Calculations on Pb(Si) (6-fold site) in Sc2ZrNi4Si4 (space group Immm) (1 in every 16 substituted) with DFT (LDA) (remark: doubtful: it includes the strain energy of another functional's geometry) yield a substitutional energy of 2.65 eV.
With DFT-r2SCAN, we obtain for neutral v(Cu) in Cu2InO4 (space group I41/a) (cell size N_atoms = 28) a DOS within ~0.4 eV of EF of 0.192 states/eV per atom, a spin polarization P close to the Fermi level of 29.89 %, a total spin magnetic moment of the cell of 0.959 μ_B and a maximum atom-resolved spin moment of 0.382 μ_B.